scalar-relativistic MP2 run on isolated O⁰–Hf⁰ atom pair, most stable electronic state found, E = 0 for the dissociated atoms (remark: not checked against measurements; lacks spin-orbit coupling, which matters here) finished: interaction energy (1.4 Å apart) = -4.822 eV, interaction energy (1.5 Å apart) = -7.591 eV
r²SCAN+rVV10 run on densified non-crystalline SiO₂, one Ar atom, at the transition state in the bottleneck of one simulation cell, within a ring of 9 Si and 9 O, centered 1.99 Å from the nearest atom of the unperturbed glass, shortest contact Ar···O 2.54 Å (remark: the glass is a bond-switching model) finished: harmonic wavenumber of the guest with the glass held still (highest mode) = 310 cm-1, harmonic wavenumber of the guest with the glass held still (2nd highest mode) = 180 cm-1